Mo1 O6 W1 [P4/mmm, tetragonal], biaxially strained by +0.5% in the (001) plane / GGA-PBEsol / energy relative to the unstrained cell 1.470 meV/atom / mean in-plane stress, positive in tension 3.294 GPa
SnPt4Se10, sheet, +2% biaxial strain in its plane / GFN1-xTB (tight binding) / energy relative to the unstrained cell 7.085 meV/atom / mean in-plane stress, positive in tension 1.392 N/m